tetragonal ordered HgSn₀.₅Si₀.₅As₂ (space group I4̄) by r2SCAN+SOC (remark: The undoped crystal's own electrons and holes change the coefficient by 10 μV/K or more up to 10¹⁹ per cm³ at 300 K, up to 10²⁰ at 600 K and up to 10²⁰ at 900 K, and the second set's often at heavier doping and lower temperature too. Those values, of which some even have their sign reversed, hang on the gap, and on giving electrons and holes the same relaxation time. r2SCAN usually makes a gap too narrow) -> intrinsic Seebeck coefficient at 300 K -57 μV K⁻¹, intrinsic Seebeck coefficient at 600 K -43 μV K⁻¹, intrinsic Seebeck coefficient at 900 K -38 μV K⁻¹
cubic intermetallic CaCu₄In (space group F4̄3m) by DFT (r2SCAN) -> transition temperature T_c calculated with μ* set to 0.10 0.24 K, transition temperature T_c calculated with μ* set to 0.16 0.00 K